{"compound": "NiAs-type PV", "method": "r2SCAN meta-GGA", "interband ε2 at 3 eV": 12, "interband ε2 at 5 eV": 12}